DFT results

Compound, Symmetry, System, Theory, D(E) averaged from about 0.4 eV below to about 0.4 eV above E_F [states/eV per atom]
hexagonal AlC₂Hf₄Se, "P6̄m2, no. 187", "neutral point defect Se_C, 32-atom cell", DFT (PBEsol), 0.265